Computed values

When Si39C41 in P-4 (element: C) is calculated with r²SCAN, the mean screening shift of C 1s is -0.17 eV.